We ran PBEsol+SOC on Gd2Au2Sn (P4/mbm) and found that its net magnetic moment is 2.81 μB per atom.
When Fe3Ir (Pmmn) is calculated with LDA, the net magnetic moment is 0.00 μB per atom.
We ran PBEsol on SrPbCrReO6 (F-43m) (remark: doubtful) and found that its net magnetic moment is 0.10 μB per atom.
When a (110) film of PdNi4 (about 9 Å thick ({100} on the underlying cubic axes), with Au for the outermost Pd) is calculated with HISS (remark: doubtful: the run may have ended in a false, metastable or unconverged electronic or spin state), the net magnetic moment is 0.75 μB per atom.
When the (001) surface of Co5Pd2 (C2/m) (15.1 Å film) is calculated with r2SCAN, the net magnetic moment is 1.45 μB per atom.
When Ir3Co4 (I4/mmm) is calculated with r2SCAN+rVV10, the net magnetic moment is 1.30 μB per atom.
We ran HSE06 on the (001) surface of Hf2CrN3 (Immm) (9.2 Å film) and found that its net magnetic moment is 0.59 μB per atom.
When the (010) surface of YScMn2CSi2 (Cm) (9.2 Å film) is calculated with r2SCAN, the net magnetic moment is 0.68 μB per atom.
We ran r2SCAN+rVV10 on the (010) surface of NiCu5 (Amm2) (3.8 Å film) and found that its net magnetic moment is 0.08 μB per atom.
We ran LDA on Pb2RuBiO6 (P21/c) (remark: not the ground state) and found that its net magnetic moment is 0.19 μB per atom.
We ran optB86b-vdW on the (110) surface of inverse Heusler Fe2CoAl (9.9 Å film) and found that its net magnetic moment is 1.32 μB per atom.
When the (110) surface of NaBa2RuO6 (Fm-3m) (8.7 Å film) is calculated with r2SCAN+rVV10, the net magnetic moment is 0.10 μB per atom.